Calculated properties

| Compound | Symmetry | Case | Theory | Remark | Formation enthalpy [eV] |
|---|---|---|---|---|---|
| trigonal Ta₃MoZn₈ | P3m1 | neutral missing Zn atom (site 3 of 4), 36-atom simulation cell, with respect to the elemental phases | BEEF-vdW | doubtful: it includes the strain energy of another functional's geometry | 1.4 |
| tetragonal Sr₂Ag₃AlSn₄ | P-4m2 | neutral missing Sn atom (site 3 of 3), 30-atom simulation cell, with respect to the elemental phases | DFT (r2SCAN) | - | 1.5 |
| triclinic Cd₄Hg₃Se₂Te₅ | P1 | neutral missing Te atom (site 5 of 5), 28-atom simulation cell, with respect to the elemental phases | DFT (LDA) | doubtful: it includes the strain energy of another functional's geometry | 2.0 |
| monoclinic Zn₅SSe₃Te | Cm | neutral Te on the Se site (site 2 of 3), 30-atom simulation cell, with respect to the elemental phases | DFT-PBEsol | - | 0.7 |
| hexagonal Nb₂NiAl₃ | P6₃/mmc | neutral Al on the Nb site, 36-atom simulation cell, with respect to the elemental phases | DFT (r2SCAN) | - | 1.6 |
| ZnInNO | Pmc21 | neutral In vacancy, 32-atom cell, from the pure elements | hybrid DFT (HSE06) | doubtful: it includes the strain energy of another functional's geometry | 6.1 |
| rhombohedral SrMgNiGa | R3m | neutral Ga on the Ni site, 32-atom simulation cell, with respect to the elemental phases | MS0 | doubtful: it includes the strain energy of another functional's geometry | -0.3 |
| TiTaW2Co12 | Amm2 | neutral W vacancy (site 1 of 2), 32-atom cell, from the pure elements | DFT-PBEsol | doubtful: the cells may be in different spin or electronic states, so their differences needn't come from the stated change | 4.0 |
| trigonal MgBe₂P₂ | P-3m1 | neutral missing P atom, 45-atom simulation cell, with respect to the elemental phases | hybrid DFT (HSE06) | doubtful: it includes the strain energy of another functional's geometry | 4.2 |
| hexagonal La₃MnGaS₇ | P6₃ | neutral missing La atom, 24-atom simulation cell, with respect to the elemental phases | r2SCAN+rVV10 | not the ground state | 8.4 |
| monoclinic Cd₆SSe₂Te₃ | Cm | neutral missing Se atom (site 2 of 2), 36-atom simulation cell, with respect to the elemental phases | DFT (r2SCAN) | - | 2.9 |
| orthorhombic SrMgAgAl₂ | Imm2 | neutral missing Sr atom, 25-atom simulation cell, with respect to the elemental phases | r2SCAN+D3(BJ) | - | 3.5 |
| tetragonal MgLa₂Pt₃Zn₄ | P-4m2 | neutral Zn self-interstitial, 30-atom simulation cell, with respect to the elemental phases | r2SCAN+SOC | doubtful: it includes the strain energy of another functional's geometry | 0.9 |
| hexagonal Zr₄AuSnC₂ | P-6m2 | neutral C self-interstitial, 32-atom simulation cell, with respect to the elemental phases | hybrid DFT (HSE06) | doubtful: it includes the strain energy of another functional's geometry | 1.1 |
| tetragonal ScCu₄P₂ | P4₂/mnm | neutral missing Cu atom, 28-atom simulation cell, with respect to the elemental phases | optPBE-vdW | doubtful: it includes the strain energy of another functional's geometry | -0.1 |
| Ge3Si | Cm | neutral Ge vacancy (site 2 of 12), 64-atom cell, Si-rich | DFT (LDA) | doubtful: it includes the strain energy of another functional's geometry | 2.3 |
| In2Al2N3P | P3m1 | neutral P-on-In antisite (4-fold site), 32-atom cell, from the pure elements | OFR2 | doubtful: it includes the strain energy of another functional's geometry | -1.6 |
| orthorhombic Ti₃NTe | Cmcm | neutral missing Ti atom (site 1 of 2), 30-atom simulation cell, with respect to the elemental phases | SevenNet-0 (machine-learned potential) | - | 2.5 |
| monoclinic In₅GaAs₂Sb₄ | Pm | neutral As on the Sb site (site 1 of 4), 24-atom simulation cell, with respect to the elemental phases | DFT-PBEsol | - | 0.0 |
| tetragonal La₂Pt₄GeSi₃ | P-4m2 | neutral missing Pt atom (site 2 of 3), 30-atom simulation cell, with respect to the elemental phases | DFT (r2SCAN) | - | 1.9 |
| rhombohedral Sc₄Pt₂PdAg | R-3m | neutral Sc on the Pt site, 32-atom simulation cell, with respect to the elemental phases | r2SCAN+rVV10 | - | 3.5 |
| Ba2CaTaO6 | C2/m | neutral Ba interstitial, 30-atom cell, from the pure elements | DFT-PBEsol | - | 0.7 |
| Sr2AuZn4Al3 | P-4m2 | neutral Sr vacancy, 40-atom cell, from the pure elements | r2SCAN+SOC | - | 3.0 |
| tetragonal Zr₂TiAu | P4/mmm | neutral Zr on the Ti site, 32-atom simulation cell, with respect to the elemental phases | hybrid DFT (HSE06) | doubtful: it includes the strain energy of another functional's geometry | 0.1 |